compound, space group, case, functional, result
Li2MgZnH6, R3, at 6 GPa, DFT (r2SCAN), cell parameter a 4.683 Å; unit cell dimension c 12.55 Å; ρ 2.291 g/cc; mean nearest-neighbour distance 1.788 Å; shortest center-to-vertex distance in the Li coordination polyhedron 1.809 Å; d_max from Li to its first coordination shell 1.974 Å
lead(IV) sulfide (PbS2), Pnnm, -, DFT (r2SCAN), cell parameter a 5.421 Å; unit-cell parameter b 7.047 Å; unit cell dimension c 4.421 Å; ρ 5.335 g/cc; mean nearest-neighbour distance 2.376 Å